Crystal	Symmetry	measured	Functional	Result
Fe5CoPd2	R-3m	-	r²SCAN	maximum local magnetic moment 3.22 μB; magnetization 2.02 T; abs(P(E_F)) 68 %; FM stabilisation energy against the most favourable competing order 127.8 meV per magnetic atom
orthorhombic V2O5	No. 43	V2O5 (Pmmn): band gap = 2.3 eV	r²SCAN	calculated band-gap energy 3.07 eV
Ti2Ga2Al3Ge	P-4m2	-	r²SCAN	K_0 117 GPa
Cu2MgSnS4	P-42m	-	HSE06	magnetic moment 0.00 μB/atom
tetragonal SrAl2Se4	No. 97	-	HSEsol	calculated smallest direct band-gap energy E_g,dir 4.07 eV; ρ_calc 4.17 g/cm3; energy relative to competing phases 17 meV/atom
orthorhombic LiIrO3	No. 70	-	r²SCAN	formation energy -1.19 eV per atom
Mn3CuAl4	I4/mmm	-	r²SCAN	formation energy -0.28 eV per atom
LaAc3Fe4O12	Pmc21	-	r2SCAN linear response, Monte Carlo	linear-response Néel temperature T_N 693 K
triclinic Cu2ZnB2S5	No. 1	-	r2SCAN, on the structure from HSE06	high-frequency dielectric constant calculated with r2SCAN 7.31
orthorhombic Li2FeF4	No. 55	-	r2SCAN+U	ρ_calc 3.23 g/cm3; energy relative to competing phases 31 meV/atom
tetragonal RbPdAuCl4	No. 123	-	r²SCAN	atomic volume 33.1 A^3/atom
Lu2Pt2Sn	P42/mnm	-	r²SCAN	calculated band-gap energy 0.00 eV
triclinic (P4N4Br8)(Br2)2	No. 2	-	r2SCAN+D4	atomic volume 28.2 A^3/atom
K2PdH4	I4/mmm	-	r²SCAN	electronic contribution to the dielectric constant from r2SCAN 2.74
K2LiFeI6	P21/c	-	r2SCAN+rVV10	magnetic moment 0.00 μB/atom
rhombohedral RbScSe2	No. 166	-	HSE06	calculated smallest direct band-gap energy E_g,dir 3.12 eV
cubic Ar2NaIF6	No. 225	-	r²SCAN	ρ_calc 3.25 g/cm3; energy relative to competing phases 58 meV/atom; crystal binding energy relative to isolated atoms 2.31 eV per atom
IrIn3	I4/mmm	-	r²SCAN	ρ_calc 9.56 g/cm3; energy relative to competing phases 43 meV/atom; crystal binding energy relative to isolated atoms 3.81 eV per atom; N(E_F) 0.40 per eV per atom
monoclinic MgTa2S6	No. 12	-	HSE06	calculated smallest direct band-gap energy E_g,dir 0.57 eV
cubic K4GeSe4	No. 215	K4GeSe4 (cubic): density = 3.155 g/cm³ (203 K, X-ray density)	HSEsol	calculated smallest direct band-gap energy E_g,dir 2.49 eV; ρ_calc 3.15 g/cm3; energy relative to competing phases 99 meV/atom
trigonal La2Pt2AsP	No. 164	-	r²SCAN	atomic volume 21.9 A^3/atom
double perovskite Rb2NaBiF6	-	-	PBE	G 16 GPa; modulus of elasticity 40 GPa
trigonal BeGeN2	No. 164	-	r2SCAN+rVV10	K_0 117 GPa
orthorhombic Ra4CuO5	No. 63	-	r2SCAN+rVV10	calculated band-gap energy 0.97 eV